Simulation summary

formula, system, functional, remark, result
CH2NH2(a) → CH2NH(a) + H(a) on the Mo(321) facet, -, harmonic transition-state theory on optB88-vdW//rev-vdW-DF2, the same calculation in rev-vdW-DF2 missed its lab check on barriers, "log10 kf(200 °C) in s⁻¹ 3.2; log10 kf(300 °C) in s⁻¹ 4.8; log10 kf(400 °C) in s⁻¹ 6.0; log10(k_rev/s⁻¹) at 300 °C, per site at unit coverages -2.5"
reaction Ti(CH3)* → Ti* + CH3* on Al-terminated γ-TiAl(110), -, harmonic transition-state theory on r²SCAN+rVV10//rev-vdW-DF2, "the same calculation in rev-vdW-DF2 missed its lab check on barriers; the energy of spin polarization is rev-vdW-DF2's; may be too high, as its change with spin is borrowed; the slab's lower magnetic state isn't used", "log10 kf(200 °C) in s⁻¹ 0.8; log10 kf(300 °C) in s⁻¹ 3.0; log10 kf(400 °C) in s⁻¹ 4.6; log10(k_rev/s⁻¹) at 300 °C, per site at unit coverages 9.5"
CH3C(CH)OH(a) → CH2C(CH)OH(a) + H(a) on the Ru(10-15) facet, -, harmonic transition-state theory on RPBE//rev-vdW-DF2, -, "log10 kf(200 °C) in s⁻¹ 5.1; log10 kf(300 °C) in s⁻¹ 6.4; log10 kf(400 °C) in s⁻¹ 7.4; log10(k_rev/s⁻¹) at 300 °C, per site at unit coverages 5.9"
SiHI3(ads) → SiHI2(ads) + I(ads) on hexagonal MoSi2(10-11) (Si termination), -, harmonic transition-state theory on rev-vdW-DF2, this method missed its lab check on barriers; the saddle is mainly another motion than the bond's breaking; further bonds break past the saddle, log10 kf(200 °C) in s⁻¹ 12.2; log10 kf(300 °C) in s⁻¹ 12.3; log10 kf(400 °C) in s⁻¹ 12.4; log₁₀ of the surface reaction probability per collision from the gas phase at 300 °C -0.1
reaction CHCHCHC(CH)CHC* + O* → CCHCHC(CH)CHC* + OH* on the Rh(111) surface, -, harmonic transition-state theory on rev-vdW-DF2, this method missed its lab check on barriers, "200 °C forward rate constant per site at unit coverages, log10(k/s⁻¹) -0.8; 300 °C forward rate constant per site at unit coverages, log10(k/s⁻¹) 1.7; 400 °C forward rate constant per site at unit coverages, log10(k/s⁻¹) 3.4; log10(k_rev/s⁻¹) at 300 °C, per site at unit coverages 2.4"
CH3CH2CH3* → CH3CH2CH2* + H* on the Si-terminated CoSi2(111) surface, -, harmonic transition-state theory on optB88-vdW//rev-vdW-DF2, the same calculation in rev-vdW-DF2 missed its lab check on barriers, "log10 kf(200 °C) in s⁻¹ -1.4; log10 kf(300 °C) in s⁻¹ 0.9; log10 kf(400 °C) in s⁻¹ 2.6; log10(k_rev/s⁻¹) at 300 °C, per site at unit coverages 1.1; log₁₀ of the surface reaction probability per collision from the gas phase at 300 °C -11.2"
bond-breaking step that turns adsorbed SiFI2 into adsorbed SiI2 plus fluorine adatom on Ni/Si-terminated NiSi(111), -, harmonic transition-state theory on r²SCAN+rVV10//rev-vdW-DF2, the same calculation in rev-vdW-DF2 missed its lab check on barriers; no saddle was found on the path, log10 kf(200 °C) in s⁻¹ 7.5; log10 kf(300 °C) in s⁻¹ 8.6; log10 kf(400 °C) in s⁻¹ 9.3
the reaction Cu(P(CH3)3)(acac)* → Cu(acac)* + P(CH3)3* on Al-terminated θ-CuAl2(001), acac: acetylacetonate, harmonic transition-state theory on RPBE//rev-vdW-DF2, "a bond is so stretched that an adsorbate may be little more than its pieces; the barrier may be far too high, as the path may not begin at the reactant's lowest pose", log10 kf(200 °C) in s⁻¹ 4.3; log10 kf(300 °C) in s⁻¹ 5.7; log10 kf(400 °C) in s⁻¹ 6.7
AlH(N(CH3)3)(ads) → AlH(ads) + N(CH3)3(ads) on IrAl(110) (Al/Ir-terminated), -, harmonic transition-state theory on RPBE//rev-vdW-DF2, a bond is so stretched that an adsorbate may be little more than its pieces; the saddle has no imaginary mode on a rigid slab, log10 kf(200 °C) in s⁻¹ 2.5; log10 kf(300 °C) in s⁻¹ 4.2; log10 kf(400 °C) in s⁻¹ 5.4
splitting of adsorbed CH4 into adsorbed CH3 and one hydrogen adatom on the silicon-terminated (210) face of HfSi (axis lengths b < c < a), -, harmonic transition-state theory on r²SCAN+rVV10//rev-vdW-DF2, the same calculation in rev-vdW-DF2 missed its lab check on barriers, "log10 kf(200 °C) in s⁻¹ 1.5; log10 kf(300 °C) in s⁻¹ 3.4; log10 kf(400 °C) in s⁻¹ 4.7; log10(k_rev/s⁻¹) at 300 °C, per site at unit coverages 9.0; log₁₀ of the surface reaction probability per collision from the gas phase at 300 °C -7.9"
reaction C6H6* → cyclo[CCHCHCHCHCH]* + H* on Si-terminated TiSi(210) (axes b < c < a), -, harmonic transition-state theory on rev-vdW-DF2, this method missed its lab check on barriers, "log10 kf(200 °C) in s⁻¹ 1.9; log10 kf(300 °C) in s⁻¹ 3.8; log10 kf(400 °C) in s⁻¹ 5.2; log10(k_rev/s⁻¹) at 300 °C, per site at unit coverages 5.0; log₁₀ of the surface reaction probability per collision from the gas phase at 300 °C -6.2"
SiH2Cl* → SiH2* + Cl* on the Si-terminated NiSi2(111) surface, -, harmonic transition-state theory on rev-vdW-DF2, this method missed its lab check on barriers, "log10 kf(200 °C) in s⁻¹ 5.5; log10 kf(300 °C) in s⁻¹ 6.6; log10 kf(400 °C) in s⁻¹ 7.4; log10(k_rev/s⁻¹) at 300 °C, per site at unit coverages 5.8"
elementary step SiI2OCH(CH3)2* + * → CH3CH(CH3)O* + SiI2* on Si-terminated TiSi2(111) in the C54 phase, -, harmonic transition-state theory on rev-vdW-DF2, this method missed its lab check on barriers, "log10 kf(200 °C) in s⁻¹ 7.1; log10 kf(300 °C) in s⁻¹ 8.2; log10 kf(400 °C) in s⁻¹ 8.9; log10(k_rev/s⁻¹) at 300 °C, per site at unit coverages 10.0"
CH3C(CH2)OH(a) → CH3C(CH)OH(a) + H(a) on the Ir(211) facet, -, harmonic transition-state theory on rev-vdW-DF2, this method missed its lab check on barriers, "log10 kf(200 °C) in s⁻¹ 11.5; log10 kf(300 °C) in s⁻¹ 11.8; log10 kf(400 °C) in s⁻¹ 12.1; log10(k_rev/s⁻¹) at 300 °C, per site at unit coverages 6.9; log₁₀ of the surface reaction probability per collision from the gas phase at 300 °C 0.0"
the reaction NO* → N* + O* on Al/Co-terminated CoAl(110), -, harmonic transition-state theory on RPBE//rev-vdW-DF2, -, "log10 kf(200 °C) in s⁻¹ 6.5; log10 kf(300 °C) in s⁻¹ 7.6; log10 kf(400 °C) in s⁻¹ 8.3; log10(k_rev/s⁻¹) at 300 °C, per site at unit coverages -6.9"
bond-breaking step that turns adsorbed CH3CH(CH3)OH into adsorbed CH3CH(CH3)O plus hydrogen adatom on N/Ti-terminated TiN(100), -, harmonic transition-state theory on rev-vdW-DF2, this method missed its lab check on barriers, "log10 kf(200 °C) in s⁻¹ 10.1; log10 kf(300 °C) in s⁻¹ 10.5; log10 kf(400 °C) in s⁻¹ 10.9; log10(k_rev/s⁻¹) at 300 °C, per site at unit coverages 7.3; log₁₀ of the surface reaction probability per collision from the gas phase at 300 °C -0.1"
decomposition of adsorbed CH2OH to adsorbed CH2 and adsorbed OH on Al/Ni-terminated NiAl(110), -, harmonic transition-state theory on r²SCAN+rVV10//rev-vdW-DF2, the same calculation in rev-vdW-DF2 missed its lab check on barriers, "log10 kf(200 °C) in s⁻¹ 8.5; log10 kf(300 °C) in s⁻¹ 9.4; log10 kf(400 °C) in s⁻¹ 10.0; log10(k_rev/s⁻¹) at 300 °C, per site at unit coverages 2.2"
ScCp2Cl* + AlCl2* → ScCp2* + AlCl3* on the Al/Sc-terminated Al3Sc(111) surface, -, harmonic transition-state theory on optB88-vdW//rev-vdW-DF2, the same calculation in rev-vdW-DF2 missed its lab check on barriers, "200 °C forward rate constant per site at unit coverages, log10(k/s⁻¹) 8.2; 300 °C forward rate constant per site at unit coverages, log10(k/s⁻¹) 8.9; 400 °C forward rate constant per site at unit coverages, log10(k/s⁻¹) 9.5; log10(k_rev/s⁻¹) at 300 °C, per site at unit coverages 11.7"
elementary step MoOBr2* → MoOBr* + Br* on β-Mo2N(001) (Mo/N termination), -, harmonic transition-state theory on rev-vdW-DF2, this method missed its lab check on barriers, "log10 kf(200 °C) in s⁻¹ 9.2; log10 kf(300 °C) in s⁻¹ 9.8; log10 kf(400 °C) in s⁻¹ 10.2; log10(k_rev/s⁻¹) at 300 °C, per site at unit coverages 1.1"
surface reaction WCl(ads) → W(ads) + Cl(ads) on W(110), -, harmonic transition-state theory on rev-vdW-DF2, this method missed its lab check on barriers, "log10 kf(200 °C) in s⁻¹ 7.5; log10 kf(300 °C) in s⁻¹ 8.4; log10 kf(400 °C) in s⁻¹ 9.0; log10(k_rev/s⁻¹) at 300 °C, per site at unit coverages 8.6"
MoOCl4* → MoCl4* + O* on the Si-terminated Mo3Si(110) surface, -, harmonic transition-state theory on rev-vdW-DF2, this method missed its lab check on barriers, "log10 kf(200 °C) in s⁻¹ 8.1; log10 kf(300 °C) in s⁻¹ 8.9; log10 kf(400 °C) in s⁻¹ 9.6; log10(k_rev/s⁻¹) at 300 °C, per site at unit coverages 7.6; log₁₀ of the surface reaction probability per collision from the gas phase at 300 °C 0.0"
reaction Mo(N(CH3)2)* → Mo(CH3NCH2)* + H* on Si-terminated Mo5Si3(110), -, harmonic transition-state theory on optB88-vdW//rev-vdW-DF2, "the same calculation in rev-vdW-DF2 missed its lab check on barriers; the barrier may be too low, as DFT didn't follow the whole path", "log10 kf(200 °C) in s⁻¹ 5.0; log10 kf(300 °C) in s⁻¹ 6.4; log10 kf(400 °C) in s⁻¹ 7.3; log10(k_rev/s⁻¹) at 300 °C, per site at unit coverages 8.4"
SiCl2I* → SiCl2* + I* on the Si-terminated NbSi2(10-12) surface, -, harmonic transition-state theory on RPBE//rev-vdW-DF2, -, "log10 kf(200 °C) in s⁻¹ 11.6; log10 kf(300 °C) in s⁻¹ 11.8; log10 kf(400 °C) in s⁻¹ 11.9; log10(k_rev/s⁻¹) at 300 °C, per site at unit coverages 7.4"
the reaction ScI3* → ScI2* + I* on Sc/Si-terminated ScSi(010) (axes c < a < b), -, harmonic transition-state theory on rev-vdW-DF2, this method missed its lab check on barriers, log10 kf(200 °C) in s⁻¹ 4.3; log10 kf(300 °C) in s⁻¹ 5.8; log10 kf(400 °C) in s⁻¹ 6.8; log₁₀ of the surface reaction probability per collision from the gas phase at 300 °C 0.0